{"compound": "Zn3TeO6", "space_group": "C2/c", "method": "r2SCAN", "C46 [GPa]": 8.7}